| Crystal | Space group | Case | Theory | Remark | Surface energy σ [J/m^2] |
|---|---|---|---|---|---|
| ScCo6Ge4Si2 | P6/mmm | (10-11) surface plane, 7.4 Å film | hybrid DFT (HSE06) | doubtful: it includes the strain energy of another functional's geometry | 2.08 |
| CaAlSiN3 | P21 | (100) surface, 14.7 Å film | N12-SX | doubtful: it includes the strain energy of another functional's geometry | 1.59 |